TmMo2O7F [No. 13]
functional: r2SCAN
average Bader charge of Tm: 2.34 e
average Bader charge of Mo: 2.82 e
average Bader charge of O: -1.03 e
average Bader charge of F: -0.79 e